surface of dried amorphous SiO2, with exposed Si atoms under strain and 1.4 free OH per square nanometre, surface Si atom (bonded to 4 O, and to N of the adsorbate; 1.5 Å below the adsorbate-free surface's top heavy atom) beside intact adsorbed 1,2,4-triazole, coverage 0.69 per nm²
functional: HSE06 ΔSCF on r2SCAN+rVV10 geometries
remark: its lab check passed, but had no case like this; one small patch, and a learned potential made the glass; the surface is metastable, as it has a lower form
Si 2p3/2 binding energy (referenced to the vacuum level of the adsorbate-free surface, calibrated to one measured line): 109.36 eV
Si 2p3/2 CLS relative to the substrate component: 0.51 eV

bare Si(100) slab with p(2×2) dimer buckling, surface Si atom (bonded to 3 Si, and to C of the adsorbate; 0.3 Å below the adsorbate-free surface's top heavy atom) beside intact adsorbed RuCp2, coverage 0.85 per nm²
functional: r2SCAN ΔSCF on r2SCAN+rVV10 geometries
remark: its lab check passed, but had no case like this; partly dissociated, with a bond stretched by over 18%
Si 2p3/2 binding energy (referenced to the vacuum level of the adsorbate-free surface, calibrated to one measured line): 104.07 eV
Si 2p3/2 CLS relative to the substrate component: -0.17 eV
initial-state Si 2p3/2 chemical shift referenced to the substrate signal: -0.34 eV
relaxation contribution to the Si 2p3/2 chemical shift with respect to the substrate peak: 0.17 eV